Simulation summary

revPBE gives a (001)-oriented surface of cobalt (space group Fm$\bar{3}$m) (t$_{film}$ = 8.8 Å) (remark: doubtful: it includes the strain energy of another functional's geometry) a specific surface energy of 2.67 J/m^2. As measured, Co (Fm-3m) has a mean surface energy of 2.282 J/m² (high temperature, near melting point).
PBE predicts that the (110) surface of β-cristobalite SiO2 (space group I-42d) (12.5 Å film) has a specific surface energy of 1.90 J/m^2. In experiments on SiO2 (amorphous), the mean surface energy is 0.26 J/m² (296 K, total surface energy (enthalpy), heat of solution).
PBEsol gives the (0001) surface of AuAg3 (space group P63/mmc) (7.1 Å film) a specific surface energy of 1.02 J/m^2.
PBEsol gives a (110)-oriented surface of zinc-blende gallium phosphide (t$_{film}$ = 7.8 Å) (remark: doubtful: it includes the strain energy of another functional's geometry) a specific surface energy of 0.86 J/m^2. As measured, the (110) surface of GaP (F-43m) has a surface energy of 1.5 J/m² (single crystal, (110) face, indentation bend fracture).